Calculated properties

We ran DFT-LDA on MgTaIr2 [P4/mmm] and found that its formation energy is -0.5 eV/atom.
We ran RPA@r2SCAN on HfTiOS [P-3m1] and found that its formation energy is -1.9 eV/atom.
We ran BEEF-vdW on Sr2MgAlIn2 [Cm] (remark: doubtful: it includes the strain energy of another functional's geometry) and found that its formation energy is -0.3 eV/atom.
When intermetallic PdIn₂ [Fm-3m] is calculated with PET-OMAD-S (machine-learned potential), the formation energy is -0.4 eV/atom.
When Ti₂CAs [P6₃/mmc] is calculated with r2SCAN meta-GGA, the formation energy is -1.0 eV/atom.
When intermetallic AuAg₄Sn [C2/m] is calculated with DFT-LDA (remark: doubtful: it includes the strain energy of another functional's geometry), the formation energy is 0.0 eV/atom.
When WAl [Fd-3m] is calculated with PET-OMAD-S (machine-learned potential), the formation energy is 0.0 eV/atom.
When CdSbS₂Br [C2/m] is calculated with MACE-MPA-0 (machine-learned potential), the formation energy is -0.6 eV/atom.
When HfSnTiSe₆ (hafnium tin titanium selenide) [Cm] is calculated with OFR2 (remark: doubtful: it includes the strain energy of another functional's geometry), the formation energy is -1.0 eV/atom.
We ran optB88-vdW on BaSrBeAs₂ (barium strontium beryllium arsenide) [Cmc2₁] (remark: doubtful: it includes the strain energy of another functional's geometry) and found that its formation energy is -1.0 eV/atom.
When KScTeSe [P1] is calculated with PET-OMat-S (machine-learned potential), the formation energy is -1.4 eV/atom.
We ran r2SCAN+rVV10 on Hf2S2SeTe [P3m1] and found that its formation energy is -1.6 eV/atom.
We ran r2SCAN meta-GGA on intermetallic Nb₃Al₅ [Cmmm] and found that its formation energy is -0.4 eV/atom.
We ran DFT (PBEsol) on intermetallic ZrRhNiCu [Pmmm] and found that its formation energy is -0.5 eV/atom.
We ran LAK on Cd4ZnSeTe4 [R3m] (remark: doubtful: it includes the strain energy of another functional's geometry) and found that its formation energy is -0.6 eV/atom.
We ran r2SCAN meta-GGA on CdGa₄Bi₄O (cadmium gallium bismuth oxide) [R3m] and found that its formation energy is -0.2 eV/atom.
When NaZnAsO4 [I-4] is calculated with DFT-LDA, the formation energy is -1.8 eV/atom.
When Ga6SbAs5 [Cm] is calculated with AM05 (remark: doubtful: it includes the strain energy of another functional's geometry), the formation energy is -0.2 eV/atom.
We ran r2SCAN+D3(BJ) on KNaLiVSe4 [I-4] and found that its formation energy is -1.1 eV/atom.
When Ga₂AlPAs₂ [I-4m2] is calculated with BEEF-vdW, the formation energy is -0.4 eV/atom.
When Cd₈S₂Te₃Se₃ [P1] is calculated with r2SCAN+SOC (remark: doubtful: it includes the strain energy of another functional's geometry), the formation energy is -0.7 eV/atom.
When intermetallic SrCu₂Ga₃ [P6/mmm] is calculated with PET-OMat-S (machine-learned potential), the formation energy is -0.3 eV/atom.
We ran r2SCAN meta-GGA on intermetallic ScCu₂ [P6/mmm] and found that its formation energy is -0.2 eV/atom.
When SnMoTe₄ (tin molybdenum telluride) [Cm] is calculated with rVV10, the formation energy is 0.0 eV/atom.